With r2SCAN+rVV10, we obtain for CO adsorbed on H-terminated Si(110), with one H on each top Si atom (intact molecule, surface coverage 0.80 nm^-2) a minimum non-bonding separation of adsorbate C from surface H of 2.95 Å and a largest change in C-O bond length on adsorption of 0.000 Å.

With CCSD(T)//ωB97X-D3(BJ), we obtain for the gas-phase dissociation InH2Et → InH2 + C2H5 (remark: not checked against measurements) a bond cleavage energy at 0 K of 2.53 eV.